Computed values

Crystal	Symmetry	Case	Theory	N(E) within ~0.4 eV of EF [states/eV per atom]
NiPdIn₂	C2/m, no. 12	in the unit cell of NiAuIn₂	r2SCAN	0.452
CuIn₅O₈	F-43m, no. 216	-	r2SCAN	0.204